When Ta3Ni2Ga [C2/m] is calculated with r²SCAN, the average volume per atom is 15 Å³ per atom.

When triclinic CrC3O6 [No. 2] is calculated with r2SCAN+U+rVV10, the mass density is 2.90 g/cc, the ΔE vs. competing phases is 50 meV/atom and the DOS at EF is 0.00 per eV per atom.

We ran r2SCAN+rVV10 on NaPb2BiTeSe3 [Pmmm] and found that its mass density is 7.34 g/cc, its ΔE vs. competing phases is 89 meV/atom, its cohesive energy is 3.19 eV atom⁻¹ and its DOS at EF is 0.04 per eV per atom.

We ran r²SCAN on tetragonal Ni2Pd3Cu [No. 123] (remark: the magnetic order is undecided) and found that its total magnetic moment per atom is 0.4 μB/atom.

When the (310) surface plane of tetragonal Mn5PdPt4 [No. 83] is calculated with r²SCAN, the E_vac − EF is 4.4 eV.

We ran r²SCAN on orthorhombic La3Co4Ni11 [No. 65] and found that its mass density is 8.41 g/cc, its ΔE vs. competing phases is 41 meV/atom, its cohesive energy is 4.71 eV atom⁻¹ and its DOS at EF is 0.73 per eV per atom.

We ran r²SCAN on orthorhombic Ta2Mn2Fe2Si5 [No. 72] and found that its total magnetic moment per atom is 0.0 μB/atom.

We ran r²SCAN on trigonal NaLiAlGe [No. 164] and found that its mass density is 2.78 g/cc, its ΔE vs. competing phases is 29 meV/atom, its cohesive energy is 2.78 eV atom⁻¹ and its DOS at EF is 0.06 per eV per atom.

We ran r²SCAN on the (112) surface plane of tetragonal HfTe [No. 109] and found that its surface formation energy is 1.1 J/m2.

When hexagonal Mo5N6 [No. 182] is calculated with r2SCAN+rVV10, the formation energy per atom is -0.7 eV atom⁻¹.

We ran r²SCAN on the (110) surface plane of beta-W-type Nb3In and found that its surface formation energy is 2.1 J/m2.

We ran r²SCAN on orthorhombic La2HfO5 [No. 36] and found that its modulus of rigidity (G) is 62 GPa and its Young's modulus of elasticity is 154 GPa.